First-principles data

Task: estimate the B2GP-PLYP-D3(BJ)//ωB97X-D3(BJ) result for the gas-phase dissociative ionization e⁻ + SiEtCl3 → SiCl3 + C2H5⁺ + 2 e⁻ (remark: not checked against measurements).
Answer: thermochemical threshold E_th(0 K) 11.89 eV

Task: estimate the CCSD(T)//ωB97X-D3(BJ) result for the gas-phase dissociative electron attachment e⁻ + SiH3(CF3) → SiH3 + CF3⁻ (remark: not checked against measurements).
Answer: thermochemical threshold E_th(0 K) 1.88 eV

Task: estimate the ωB97M-V//ωB97X-D3(BJ) result for the gas-phase dissociative ionization e⁻ + AcOEt → CH3CH2OCO + CH3⁺ + 2 e⁻ (parent molecule: ethyl acetate).
Answer: thermochemical threshold E_th(0 K) 13.77 eV

Q: What does B2GP-PLYP-D3(BJ)//ωB97X-D3(BJ) give for dissociative ionization of gaseous Co(SiH3)(CO)3 by electron impact to give Co(SiH3)(CO)2 + CO⁺ + 2 e⁻ (remark: not checked against measurements; the double hybrid and the other functionals disagree; a ground state's spin is unsure)?
A: The thermochemical threshold E_th(0 K) is 17.45 eV.

Q: What does r2SCAN-D4//ωB97X-D3(BJ) give for the gas-phase DEA reaction NBr2 + e⁻ → NBr + Br⁻ (remark: not checked against measurements)?
A: The thermochemical threshold E_th(0 K) is -1.69 eV.

Task: estimate the ωB97M-V//ωB97X-D3(BJ) result for the gas-phase dissociative electron attachment e⁻ + Ir(OMe)3 → Ir(OMe)2⁻ + OCH3 (remark: not checked against measurements).
Answer: thermochemical threshold E_th(0 K) 0.91 eV

Task: estimate the ωB97M-V//ωB97X-D3(BJ) result for dissociative electron ionisation of an isolated HfH2F2 molecule into HfHF2⁺, atomic hydrogen and 2 outgoing electrons (remark: not checked against measurements).
Answer: thermochemical threshold E_th(0 K) 11.12 eV

Task: estimate the PBE0-D3(BJ)//ωB97X-D3(BJ) result for the gas-phase ion-pair formation e⁻ + GeMe3(SiMe3) → GeMe2(SiMe3)⁺ + CH3⁻ + e⁻ (remark: not checked against measurements).
Answer: thermochemical threshold E_th(0 K) 9.27 eV